Relaxed structures from a DFT study of Si on In's site at the In core of the perfect 60° dislocation in InP (F-43m)

They can include metastable forms and reference structures, such as a clean host or a free molecule. Learned potentials proposed many of the starting structures, and made any amorphous part.

The defect in the dipole's cell (In287P288Si, net moment 1 μB), relaxed in r2SCAN:
576
Lattice="19.6787 -20.5315 -0.9592 23.5939 20.5315 0.4259 0 0 16.707" pbc="T T T"
P 23.932 -3.85 -0.062
In 19.05 -2.98 -0.067
In 26.342 -2.986 -0.057
P 16.709 -3.892 0.04
P 21.712 -7.258 0.124
P 29.094 -7.182 0.136
In 24.117 -6.408 0.091
P 31.588 -3.549 0.081
P 21.506 -17.532 0.212
In 23.968 -16.66 0.204
P 24.136 -14.092 0.224
In 26.583 -13.256 0.229
P 26.644 -10.668 0.191
In 21.778 -9.818 0.2
In 29.079 -9.796 0.216
In 16.899 -6.432 0.208
In 31.52 -6.206 0.189
P 11.421 -0.636 0.237
In 16.805 -16.682 0.268
P 16.951 -14.129 0.338
In 19.347 -13.242 0.263
P 19.378 -10.687 0.261
In 14.602 -9.877 0.399
P 14.543 -7.344 0.409
In 34.228 -2.881 0.381
P 12.216 -10.76 0.537
In 12.064 -3.089 0.453
In 9.828 -6.62 0.643
P 42.15 -0.469 0.583
In 37.543 0.404 0.591
P 35.109 -0.435 0.659
P 7.415 -7.342 0.769
P 9.805 -4.133 0.802
P 38.006 2.938 0.773
In 5.359 -2.938 0.932
In 35.849 7.255 0.891
Si 33.403 4.094 0.998
P 33.441 6.355 1.008
P 6.041 -0.452 1.141
In 1.325 0.465 1.106
P 31.263 3.408 1.119
In 31.015 10.675 1.112
In 8.573 0.382 1.163
In 31.497 0.836 1.226
P 9.21 2.898 1.194
In 28.641 7.372 1.204
P 28.612 9.891 1.222
In 11.795 3.607 1.278
P 11.773 6.255 1.255
P 26.305 6.422 1.314
In 14.188 7.211 1.32
P 14.207 9.829 1.256
P 21.485 9.812 1.343
In 16.643 10.676 1.324
In 23.882 10.692 1.312
P 23.951 13.249 1.346
P 16.723 13.261 1.323
In 26.344 14.154 1.301
P 16.859 2.954 1.445
In 26.465 3.876 1.364
P 19.115 6.39 1.384
In 21.519 7.25 1.374
In 19.171 14.092 1.364
P 19.404 16.654 1.428
P 26.544 16.702 1.394
In 21.862 17.545 1.435
P 14.923 -0.559 1.468
P 24.122 2.961 1.48
In 19.267 3.823 1.476
In 17.264 0.402 1.632
P 22.159 -0.462 1.727
P 29.335 -0.352 1.707
In 24.524 0.426 1.723
P 20.283 -3.851 2.042
In 22.664 -2.988 2
P 27.693 -3.777 2.064
In 15.502 -3.008 2.109
In 30.126 -2.823 2.09
P 25.382 -7.235 2.19
In 20.488 -6.401 2.205
In 27.804 -6.358 2.205
In 20.344 -16.66 2.307
P 20.521 -14.102 2.346
In 22.94 -13.231 2.313
P 22.993 -10.665 2.289
P 30.277 -10.72 2.316
In 25.416 -9.811 2.272
P 18.108 -7.278 2.296
P 32.729 -7.154 2.299
P 17.921 -17.571 2.352
In 15.807 -13.237 2.435
In 18.186 -9.824 2.352
In 35.199 -6.376 2.448
P 15.802 -10.702 2.475
In 13.363 -6.488 2.509
P 13.224 -3.968 2.518
P 35.388 -3.797 2.496
In 11.05 -9.92 2.644
In 37.908 -2.996 2.559
In 33.862 0.672 2.64
P 11.016 -7.414 2.711
P 38.587 -0.495 2.7
In 41.031 0.426 2.681
P 34.425 3.23 2.815
In 36.882 3.923 2.821
In 6.289 -6.449 2.876
In 8.776 -3.179 2.918
P 6.376 -3.914 3.002
P 37.01 6.442 2.968
In 32.25 7.32 3.111
P 2.45 -0.429 3.192
In 4.92 0.459 3.226
In 29.958 4.07 3.241
P 32.232 9.837 3.161
P 9.525 -0.737 3.283
P 5.472 2.991 3.252
In 7.985 3.796 3.278
P 8.103 6.382 3.281
P 29.848 6.575 3.28
In 10.568 7.189 3.33
In 27.439 10.736 3.324
In 13.003 10.752 3.328
In 13.56 0.256 3.431
P 13.138 2.84 3.39
P 15.451 6.371 3.425
In 25.111 7.28 3.407
P 17.861 9.813 3.419
P 25.066 9.831 3.396
In 20.282 10.666 3.433
P 20.364 13.232 3.45
P 27.48 13.27 3.378
In 22.78 14.111 3.443
P 27.684 3.029 3.452
In 15.556 3.782 3.501
P 22.734 6.396 3.467
In 17.874 7.236 3.463
P 23.011 16.668 3.517
In 25.432 17.589 3.495
P 20.523 2.969 3.584
In 22.905 3.841 3.554
P 18.543 -0.457 3.764
P 25.784 -0.448 3.837
In 20.915 0.424 3.78
In 28.115 0.52 3.753
P 23.941 -3.839 4.113
In 19.054 -2.974 4.11
In 26.352 -2.97 4.115
P 16.713 -3.881 4.216
P 31.572 -3.544 4.247
P 21.715 -7.254 4.299
P 29.093 -7.18 4.309
In 24.122 -6.401 4.265
P 21.503 -17.533 4.39
In 16.748 -16.685 4.426
In 23.966 -16.66 4.383
P 24.135 -14.092 4.401
In 26.583 -13.256 4.405
In 19.338 -13.244 4.438
P 19.376 -10.687 4.436
P 26.644 -10.668 4.367
In 21.777 -9.815 4.375
In 29.079 -9.795 4.39
In 16.91 -6.418 4.384
In 31.517 -6.203 4.358
P 11.422 -0.637 4.413
P 16.939 -14.132 4.513
In 14.627 -9.847 4.578
P 14.554 -7.319 4.586
In 12.065 -3.09 4.628
In 34.187 -2.83 4.553
P 12.248 -10.712 4.716
In 37.41 0.439 4.745
In 9.83 -6.622 4.819
P 42.149 -0.47 4.762
P 34.905 -0.31 4.751
P 7.42 -7.355 4.938
P 37.918 2.965 4.91
P 9.806 -4.135 4.976
In 5.359 -2.939 5.11
In 33.431 4.073 5.085
In 35.864 7.307 5.074
P 33.449 6.572 5.188
P 6.042 -0.453 5.319
In 8.573 0.383 5.34
In 1.324 0.464 5.284
P 31.092 3.194 5.306
In 31.029 10.657 5.275
P 9.21 2.898 5.372
P 11.773 6.256 5.431
In 28.651 7.369 5.385
P 14.207 9.831 5.431
P 28.62 9.888 5.397
In 11.795 3.608 5.455
In 26.472 3.881 5.542
P 26.311 6.425 5.493
In 14.188 7.213 5.497
P 21.486 9.813 5.522
In 16.643 10.679 5.5
In 23.884 10.691 5.492
P 23.952 13.248 5.525
P 16.725 13.265 5.497
In 19.173 14.094 5.541
In 26.345 14.152 5.482
P 14.924 -0.555 5.645
P 16.861 2.957 5.622
P 19.116 6.391 5.562
In 21.52 7.251 5.554
P 19.402 16.656 5.605
P 26.545 16.7 5.573
In 21.861 17.543 5.612
P 24.127 2.964 5.651
In 19.269 3.825 5.654
In 17.265 0.405 5.81
P 22.169 -0.459 5.9
P 29.313 -0.421 5.891
In 24.535 0.429 5.886
P 20.287 -3.847 6.217
P 27.682 -3.8 6.241
In 22.669 -2.986 6.176
In 31.411 0.848 6.201
In 15.504 -3.004 6.286
In 30.124 -2.891 6.284
In 25.412 -9.818 6.447
P 25.375 -7.243 6.366
In 20.492 -6.398 6.381
In 27.797 -6.377 6.381
P 17.887 -17.565 6.511
In 20.32 -16.662 6.474
P 20.514 -14.104 6.521
In 22.934 -13.235 6.488
P 22.989 -10.668 6.465
P 30.277 -10.719 6.491
In 18.192 -9.821 6.53
P 18.113 -7.275 6.472
P 32.729 -7.148 6.47
In 15.806 -13.234 6.615
In 35.197 -6.358 6.611
P 35.381 -3.769 6.647
P 15.81 -10.697 6.653
In 13.365 -6.48 6.689
P 13.225 -3.961 6.697
In 37.904 -2.979 6.73
In 11.053 -9.91 6.822
P 38.534 -0.466 6.831
In 40.995 0.432 6.836
P 11.019 -7.404 6.891
In 6.294 -6.457 7.047
In 34.039 0.684 6.976
In 8.779 -3.18 7.094
In 36.929 3.92 7.051
P 37.013 6.446 7.145
P 6.379 -3.921 7.175
P 34.537 3.171 7.166
In 32.258 7.368 7.299
P 2.45 -0.429 7.368
In 4.921 0.457 7.404
P 5.469 2.99 7.43
In 29.922 4.058 7.405
P 32.224 9.879 7.36
P 9.526 -0.737 7.458
In 7.983 3.795 7.455
P 8.102 6.382 7.458
P 29.866 6.564 7.452
In 10.568 7.19 7.506
In 27.448 10.725 7.504
In 13.004 10.756 7.502
In 13.559 0.258 7.607
P 13.14 2.841 7.566
P 27.653 3.012 7.647
P 15.452 6.372 7.602
P 22.738 6.394 7.645
In 17.874 7.238 7.64
In 25.116 7.278 7.588
P 17.861 9.816 7.595
P 25.072 9.828 7.573
In 20.282 10.667 7.611
P 20.364 13.233 7.628
P 27.485 13.262 7.556
In 22.781 14.112 7.621
In 15.558 3.784 7.679
In 22.911 3.839 7.731
P 23.01 16.669 7.694
In 25.431 17.591 7.671
P 20.528 2.969 7.76
P 18.547 -0.455 7.94
In 28.08 0.497 7.946
P 25.762 -0.471 8.013
In 20.922 0.425 7.954
P 23.937 -3.846 8.291
In 19.056 -2.973 8.286
In 26.349 -2.989 8.296
In 24.12 -6.407 8.443
P 16.715 -3.88 8.393
P 31.577 -3.564 8.438
P 26.641 -10.672 8.543
P 21.714 -7.256 8.477
P 29.091 -7.188 8.488
In 31.518 -6.22 8.54
P 21.482 -17.529 8.562
In 16.783 -16.682 8.627
In 23.952 -16.661 8.556
P 24.13 -14.094 8.576
In 26.579 -13.259 8.581
In 19.341 -13.241 8.616
P 19.379 -10.685 8.615
In 21.779 -9.817 8.553
In 29.077 -9.802 8.567
In 16.912 -6.417 8.56
P 11.422 -0.634 8.59
P 16.946 -14.128 8.692
In 34.203 -2.881 8.748
In 14.627 -9.847 8.752
P 14.555 -7.319 8.763
In 12.065 -3.086 8.808
P 12.248 -10.714 8.892
P 42.13 -0.459 8.918
In 9.829 -6.619 8.997
P 35.01 -0.403 9.021
In 37.476 0.435 8.952
P 7.416 -7.34 9.124
P 37.974 2.96 9.133
P 9.806 -4.131 9.156
In 35.858 7.303 9.248
In 5.365 -2.947 9.285
In 33.441 4.055 9.321
P 33.445 6.562 9.367
P 6.046 -0.459 9.494
In 8.576 0.38 9.516
In 1.311 0.467 9.451
P 9.211 2.896 9.546
P 31.088 3.178 9.476
In 31.019 10.676 9.469
In 11.796 3.608 9.631
P 11.773 6.257 9.607
In 28.665 7.342 9.563
P 14.207 9.833 9.606
P 28.623 9.868 9.578
In 26.461 3.872 9.739
P 19.117 6.39 9.737
P 26.315 6.417 9.673
In 14.188 7.214 9.672
In 21.521 7.249 9.73
P 21.488 9.811 9.697
In 16.641 10.688 9.672
In 23.886 10.689 9.668
P 23.955 13.246 9.7
P 16.718 13.278 9.666
In 19.169 14.103 9.713
In 26.348 14.154 9.653
P 26.547 16.701 9.746
P 14.923 -0.556 9.82
P 16.864 2.957 9.799
P 24.118 2.957 9.836
In 19.275 3.824 9.832
P 19.396 16.667 9.775
In 21.857 17.551 9.786
In 17.264 0.405 9.984
P 22.167 -0.463 10.078
P 29.323 -0.426 10.07
In 24.535 0.422 10.072
P 20.285 -3.85 10.394
P 27.68 -3.806 10.422
In 22.667 -2.989 10.354
In 31.438 0.826 10.37
P 25.374 -7.246 10.544
In 15.504 -3.005 10.463
In 30.122 -2.897 10.468
P 22.989 -10.669 10.643
In 25.412 -9.82 10.625
P 18.112 -7.276 10.649
In 20.49 -6.4 10.559
In 27.797 -6.382 10.561
P 17.894 -17.563 10.72
In 20.325 -16.661 10.665
P 20.516 -14.104 10.7
In 22.936 -13.235 10.666
P 30.276 -10.723 10.669
In 18.192 -9.822 10.707
P 32.729 -7.159 10.652
In 15.805 -13.235 10.791
P 15.809 -10.698 10.828
In 35.199 -6.377 10.8
P 35.388 -3.794 10.849
In 13.365 -6.482 10.864
P 13.225 -3.962 10.874
In 37.909 -2.987 10.913
In 11.051 -9.912 10.995
P 38.58 -0.481 11.03
In 41.026 0.433 11.022
P 11.018 -7.406 11.068
In 6.294 -6.458 11.238
In 34.057 0.679 11.165
In 36.921 3.917 11.243
In 8.777 -3.18 11.273
P 37.013 6.444 11.32
P 6.378 -3.922 11.358
P 34.53 3.167 11.427
P 2.449 -0.428 11.532
In 32.255 7.363 11.47
P 32.223 9.874 11.542
P 9.526 -0.738 11.637
In 4.919 0.457 11.572
P 5.469 2.99 11.598
In 7.983 3.794 11.628
In 29.942 4.012 11.607
P 8.101 6.38 11.633
P 29.874 6.529 11.636
P 13.139 2.84 11.742
In 10.567 7.187 11.683
In 13.003 10.748 11.681
In 27.444 10.734 11.669
P 27.482 13.268 11.73
In 13.558 0.256 11.784
P 27.657 2.999 11.835
P 15.451 6.372 11.777
P 22.737 6.393 11.822
In 17.873 7.237 11.814
In 25.116 7.273 11.764
P 17.859 9.816 11.765
P 25.071 9.825 11.75
In 20.281 10.668 11.783
P 20.363 13.234 11.797
In 22.78 14.114 11.792
In 25.433 17.591 11.844
P 20.531 2.969 11.941
In 15.556 3.783 11.854
In 22.917 3.838 11.919
P 23.011 16.671 11.863
P 18.541 -0.458 12.114
In 20.913 0.423 12.127
In 28.102 0.486 12.137
P 25.772 -0.471 12.193
P 23.934 -3.849 12.468
In 19.054 -2.975 12.463
In 26.346 -2.991 12.477
In 24.118 -6.409 12.621
P 16.713 -3.882 12.57
P 31.579 -3.57 12.616
P 21.508 -17.533 12.737
In 23.969 -16.661 12.731
P 26.642 -10.672 12.721
In 21.776 -9.819 12.731
In 29.078 -9.803 12.745
P 21.711 -7.259 12.654
P 29.09 -7.19 12.667
In 16.909 -6.42 12.737
In 31.518 -6.223 12.718
In 16.752 -16.684 12.825
P 24.136 -14.093 12.753
In 26.583 -13.259 12.758
In 19.341 -13.244 12.794
P 19.375 -10.688 12.793
P 11.422 -0.636 12.769
P 16.943 -14.132 12.87
In 14.625 -9.85 12.927
P 14.553 -7.322 12.939
In 34.2 -2.877 12.936
In 12.065 -3.089 12.984
P 12.246 -10.717 13.066
P 42.161 -0.47 13.096
In 37.5 0.433 13.132
In 9.829 -6.622 13.175
P 35.035 -0.394 13.211
P 7.42 -7.358 13.309
P 9.806 -4.135 13.333
P 37.924 2.968 13.354
In 35.857 7.301 13.418
In 5.359 -2.938 13.462
P 33.443 6.558 13.545
In 1.332 0.464 13.628
In 33.397 4.055 13.56
P 6.039 -0.452 13.669
In 8.572 0.382 13.693
P 9.209 2.897 13.722
P 31.084 3.111 13.696
In 28.647 7.372 13.707
P 28.618 9.89 13.745
In 31.03 10.653 13.661
In 11.794 3.607 13.808
P 11.772 6.255 13.785
P 26.315 6.411 13.848
In 14.187 7.211 13.85
P 14.206 9.828 13.785
In 16.643 10.673 13.85
In 23.882 10.693 13.84
P 16.726 13.257 13.846
In 26.343 14.154 13.83
In 26.499 3.863 13.943
P 19.114 6.391 13.913
In 21.518 7.25 13.905
P 21.484 9.813 13.872
P 23.95 13.25 13.875
In 19.173 14.091 13.89
P 26.543 16.703 13.923
P 14.923 -0.559 13.998
P 16.86 2.954 13.975
P 24.141 2.965 14.022
In 19.268 3.824 14.006
P 19.408 16.653 13.95
In 21.866 17.544 13.961
P 22.154 -0.465 14.248
In 17.264 0.402 14.162
In 24.517 0.424 14.236
P 29.324 -0.434 14.258
In 22.664 -2.99 14.531
P 20.282 -3.852 14.571
P 27.677 -3.809 14.6
In 15.502 -3.009 14.64
In 30.119 -2.894 14.64
P 25.372 -7.248 14.721
In 20.488 -6.402 14.737
In 27.794 -6.382 14.738
In 20.349 -16.66 14.832
In 22.94 -13.235 14.842
P 22.99 -10.669 14.82
P 30.276 -10.722 14.847
In 25.412 -9.82 14.802
P 18.108 -7.279 14.826
P 32.729 -7.158 14.832
In 31.409 0.805 14.802
P 17.929 -17.572 14.877
P 20.522 -14.103 14.875
In 18.187 -9.824 14.886
In 15.811 -13.237 14.968
P 15.802 -10.702 15.006
In 13.363 -6.487 15.042
In 35.203 -6.391 14.972
P 35.404 -3.815 15.013
P 13.223 -3.967 15.051
In 37.921 -2.998 15.085
In 11.052 -9.917 15.17
P 11.017 -7.413 15.246
P 38.618 -0.5 15.195
In 41.053 0.425 15.194
In 6.288 -6.449 15.406
In 8.776 -3.179 15.449
In 34.099 0.686 15.368
P 6.375 -3.914 15.531
In 36.871 3.932 15.476
P 37.012 6.449 15.493
P 2.45 -0.428 15.719
In 29.973 4.114 15.743
In 32.253 7.319 15.653
P 32.237 9.835 15.739
P 9.524 -0.737 15.813
In 4.919 0.46 15.755
P 5.472 2.992 15.78
P 34.411 3.261 15.793
In 7.985 3.795 15.807
P 8.102 6.381 15.812
P 29.84 6.609 15.797
In 27.44 10.73 15.847
P 13.138 2.839 15.919
In 10.568 7.188 15.861
In 25.113 7.28 15.933
P 17.86 9.813 15.947
P 25.065 9.83 15.923
In 13.003 10.749 15.859
P 27.48 13.267 15.906
In 13.559 0.256 15.961
P 27.727 2.999 16.033
In 15.555 3.782 16.031
P 15.45 6.37 15.955
P 22.735 6.393 15.996
In 17.873 7.235 15.992
In 20.281 10.666 15.961
P 20.362 13.232 15.978
In 22.779 14.113 15.972
P 23.01 16.67 16.045
In 25.431 17.591 16.023
P 20.522 2.966 16.114
In 22.904 3.837 16.087
P 18.542 -0.462 16.293
In 20.916 0.421 16.307
In 28.049 0.447 16.298
P 25.72 -0.476 16.362
